Calculated properties

At the r2SCAN+U level, a neutral O vacancy in La3WO7 (space group P21/m) (O-rich) shows a formation energy of 5.1 eV.

According to r2SCAN, a neutral Se vacancy defect in Al2Sb2Se3Sr4 (space group R-3m) (Se-rich growth conditions) has a formation energy of 5.2 eV.